DFT results

| Crystal | System | Functional | Remark | r(Pt-H) [Å] |
|---|---|---|---|---|
| gaseous PtH⁺ | singlet, cation of: platinum monohydride | ωB97X-D3(BJ) | the ion may have a lower form | 1.505 |